Cu with Pb in solid solution (600 K) was studied in DFT-r2SCAN, where its free energy of grain boundary segregation equals -0.881 eV, its segregation energy at the most favorable site equals -1.33 eV and its excess volume per solute atom equals 14.3 Å^3.
Within DFT-r2SCAN, Cu with Cl in solid solution (900 K) is found to have a free energy of grain boundary segregation of -1.04 eV, a segregation energy at the most favorable site of -1.34 eV and an excess volume per solute atom of 8.57 Å^3.